First-principles data

| compound | system | theory | remark | log10 of the net rate per site in s⁻¹ at 150 °C, for this reaction in the absence of competing ones | log10 of the net rate per site in s⁻¹ at 250 °C, for this reaction in the absence of competing ones | log10 of the net rate per site in s⁻¹ at 350 °C, for this reaction in the absence of competing ones |
|---|---|---|---|---|---|---|
| amorphous SiO2 with 4.1 OH per nm² | reaction Ru(PhEt)(Et-chd) → Ru(PhEt)* + Et-chd (Ru(PhEt)(Et-chd) = (1-ethyl-1,4-cyclohexadiene)(ethylbenzene)ruthenium) at a full inhibitor layer of (dimethylamino)trimethylsilane (bound by SiMe3(NMe2) + H* → SiC3H9* + C2H7N; 2.8 per nm²), 1.45 nm² cell, gas at 10 Pa | transition-state theory on optB88-vdW//r²SCAN+rVV10 | not checked against measurements; a higher saddle may lie on the way; crowded by its periodic images; from a constrained structure, not a true saddle; one patch of a glass that a learned potential made; other bonds change too; the constraint may raise the top; the slab has a lower form; the top is only rough; with estimated vibrations | -39.5 | -32.4 | -27.5 |